r²SCAN predicts that monoclinic CrPd3Au (C2/c, No. 15) (remark: not the ground state) has a separation of the closest pair of atoms of 2.750 Å.